Calculated properties

r²SCAN+rVV10 gives a shorted capacitor of polar (Pca21) Hf0.5Zr0.5O2 (001) between N-ended TiN(111) electrodes (8 cation planes thick, ordered alloy, rock-salt TiN strained to fit the film, abrupt single-domain model, polarization counted from cubic fluorite, at the interface that the polarization points away from) (remark: not checked against measurements; an electrode reconstructed) an areal density of contacts from the film's Zr to the electrode's Ti of 6.3 per nm², a shortest length of contacts from the film's Zr to the electrode's Ti of 3.30 Å and a mean length of contacts from the film's Zr to the electrode's Ti of 3.71 Å.